Compound & Space group & Theory & Result \\
\hline
TlGaCl4 & Pnma & r2SCAN+rVV10 & electron effective mass m$_e$* along the b direction 0.66 m₀; electron effective mass m$_e$* along the c direction 2.3 m₀; conduction-band effective mass along a 3.5 m₀ \\
C$_{16}$H$_{12}$Cl$_2$HgN$_4$O$_2$ & P$\bar{1}$ & r2SCAN+rVV10 & Hg 5d electron count per atom (filled states) 9.9; occupied Hg 5d band centre relative to the VBM -5.98 eV; C 2p electron count per atom (filled states) 2.6; occupied C 2p band centre relative to the VBM -5.11 eV; O 2p electron count per atom (filled states) 4.7; occupied O 2p band centre relative to the VBM -3.48 eV \\
BaCa$_2$Bi$_2$O$_7$ & I4/mmm & DFT (r2SCAN) & G 43.4 GPa; Young's modulus 115 GPa; Poisson coefficient 0.33; mass per unit volume 6.48 g/cc; modulus of hydrostatic compression 110 GPa; universal anisotropy factor A$_U$ 0.50 \\
TiW$_7$ & R$\bar{3}$m & DFT (r2SCAN) & absorption cross section per particle volume (C$_{abs}$/V) for a small sphere immersed in water, 400 to 700 nm 12 μm²/μm³; absorption cross section per particle volume (C$_{abs}$/V) for a small sphere immersed in water, 700 to 1350 nm 4.1 μm²/μm³ \\
La$_4$Cu$_3$Ag & Pmm2 & DFT (r2SCAN) & net magnetization 0.08 Bohr magnetons per atom \\
Cs$_4$Ag$_3$CuF$_{12}$ & Im$\bar{3}$m & r2SCAN+U & ΔE$_f$ -2.16 eV atom⁻¹ \\
LiCuNpO$_4$ & Imma & r2SCAN+U & mean Bader atomic volume of lithium 3.3 Å^3; mean Bader atomic volume of copper 12.2 Å^3; mean Bader atomic volume of neptunium 14.8 Å^3; mean Bader atomic volume of oxygen 14.7 Å^3 \\
PdCuAg$_2$ & P4/mmm & DFT (r2SCAN) & mean Bader atomic volume of palladium 16.9 Å^3; mean Bader atomic volume of copper 12.5 Å^3; mean Bader atomic volume of silver 15.8 Å^3 \\